Cd2CuInS4 [I-42m], (110) surface plane | r2SCAN | surface energy per unit area: 0.49 J m-2
Ni2Sc3 [P-1], (1-10) surface plane, spin-paired calculation | r2SCAN (remark: perhaps lowered by a distortion) | surface energy per unit area: 1.38 J m-2
Hg2K3Pd [Immm], (112) surface plane | r2SCAN (remark: perhaps lowered by a distortion) | surface energy per unit area: 0.12 J m-2
AcCaIn [P63/mmc], (21-30) surface plane | PBEsol | surface energy per unit area: 0.88 J m-2
Al16As32Ga15Y [I-42m], (110) surface plane | r2SCAN | surface energy per unit area: 0.77 J m-2
epsilon1-tricopper germanide, (001) surface plane | PBEsol | surface energy per unit area: 1.15 J m-2
K3ScSb2 [Ibam], (010) surface | r2SCAN+rVV10 | surface energy per unit area: 0.24 J m-2
Ga4La3Pd4 [Immm], (105) surface plane | r2SCAN | surface energy per unit area: 1.06 J m-2